optB88-vdW//rev-vdW-DF2 run on adsorbed N2H4 → adsorbed NH2NH + adsorbed H on Ru(0001) bearing 1.9 adsorbed chd per nm², 1.59 nm² cell, chd: 1,3-cyclohexadiene (remark: the same calculation in rev-vdW-DF2 missed its lab check on clean surfaces' barriers; the clean surface's cell may differ in width) finished: transition-state destabilisation relative to the clean surface, both energies referenced to the gas (positive = less stable) = 0.28 eV
rev-vdW-DF2 run on the reaction CH3OH* → CH3O* + H* on Ir(111) precovered with 1.9 (Cp) per nm², 1.61 nm² cell (remark: this method missed its lab check on clean surfaces' barriers; the layer has a lower arrangement that the search missed; it binds differently on the clean surface; the clean surface's cell may differ in width) finished: transition-state destabilisation relative to the clean surface, both energies referenced to the gas (positive = less stable) = 0.06 eV
r2SCAN+rVV10//rev-vdW-DF2 run on the reaction MoO2(acac)2* → MoO(acac)2* + O* on Mo(110) precovered with 4.6 O per nm², 1.75 nm² cell, acac: acetylacetonate (remark: the same calculation in rev-vdW-DF2 missed its lab check on clean surfaces' barriers; the barrier may be too high, as the path starts above the reactants' lowest state; the saddle has no imaginary mode on a rigid slab; it binds differently on the clean surface) finished: transition-state destabilisation relative to the clean surface, both energies referenced to the gas (positive = less stable) = 0.86 eV
optB88-vdW//rev-vdW-DF2 run on reaction Rh(hfac)(CO)2* → Rh(CO)2* + hfac* on Rh(211) precovered with 11.2 B per nm², 1.78 nm² cell, hfac: hexafluoroacetylacetonate (remark: the same calculation in rev-vdW-DF2 missed its lab check on clean surfaces' barriers; the surface itself rearranges; DFT didn't follow the whole path; it binds differently on the clean surface; the clean surface's value is doubtful) finished: transition-state destabilisation relative to the clean surface, both energies referenced to the gas (positive = less stable) = 0.91 eV